DFT results

| compound | system | theory | remark | result |
|---|---|---|---|---|
| the reaction SiH2OH* → SiHOH* + H* on Mo(321) | - | rev-vdW-DF2 | - | Si-H distance in the transition state (breaking bond) 2.00 Å; magnitude of the transition state's imaginary frequency (rigid slab) 485 cm-1; net Bader charge on the adsorbate in the transition state -0.65 e; zero-point correction to the forward barrier -0.07 eV |
| H atom transfer from adsorbed SiHBr to the Si-terminated TaSi₂(101̄2) surface, leaving SiBr* | - | rev-vdW-DF2 | - | Si-H distance in the transition state (breaking bond) 1.98 Å; magnitude of the transition state's imaginary frequency (rigid slab) 346 cm-1; net Bader charge on the adsorbate in the transition state -0.52 e; zero-point correction to the forward barrier -0.06 eV |
| SiH₂* → SiH* + H* on Si-precovered Co/Si-terminated CoSi(100) (12.8 Si/nm²) | surface cell area 1.17 nm² | rev-vdW-DF2 | the surface itself rearranges | Si-H distance in the transition state (breaking bond) 2.17 Å; magnitude of the transition state's imaginary frequency (rigid slab) 369 cm-1; net Bader charge on the adsorbate in the transition state -0.50 e; zero-point correction to the forward barrier -0.10 eV |
| H atom transfer from adsorbed SiHN(CH₃)₂ to the Si-terminated NbSi₂(101̄2) surface, leaving SiN(CH₃)₂* | - | rev-vdW-DF2 | - | Si-H distance in the transition state (breaking bond) 1.95 Å; magnitude of the transition state's imaginary frequency (rigid slab) 290 cm-1; net Bader charge on the adsorbate in the transition state -0.27 e |
| SiH₂* dissociation to SiH* + H* at the (111) surface of nickel | - | rev-vdW-DF2 | - | Si-H distance in the transition state (breaking bond) 2.00 Å; magnitude of the transition state's imaginary frequency (rigid slab) 398 cm-1; net Bader charge on the adsorbate in the transition state 0.49 e |
| SiHBr₃* dissociation to SiBr₃* + H* at the (110) surface of tungsten | - | rev-vdW-DF2 | it probably has a faster way to split; the saddle is mainly another motion than the bond's breaking | Si-H distance in the transition state (breaking bond) 1.49 Å; magnitude of the transition state's imaginary frequency (rigid slab) 17 cm-1; net Bader charge on the adsorbate in the transition state -0.11 e; zero-point correction to the forward barrier 0.02 eV |
| the reaction cyclo[CH(SiH2)CHCHCHCH]* → cyclo[CH(SiH)CHCHCHCH]* + H* on Si-terminated C49-TiSi2(021) (axes a < c < b) | - | rev-vdW-DF2 | the saddle has no imaginary mode on a rigid slab; the surface itself rearranges; the barrier may be too low, as DFT didn't follow the whole path | Si-H distance in the transition state (breaking bond) 2.23 Å; net Bader charge on the adsorbate in the transition state -2.58 e; zero-point correction to the forward barrier -0.09 eV |
| reaction SiH4* → SiH3* + H* on Ni/Si-terminated NiSi(111) precovered with 1.9 (Cp) per nm² | surface cell area 1.54 nm² | rev-vdW-DF2 | the surface itself rearranges | Si-H distance in the transition state (breaking bond) 1.94 Å; magnitude of the transition state's imaginary frequency (rigid slab) 420 cm-1; net Bader charge on the adsorbate in the transition state -0.10 e; zero-point correction to the forward barrier -0.05 eV |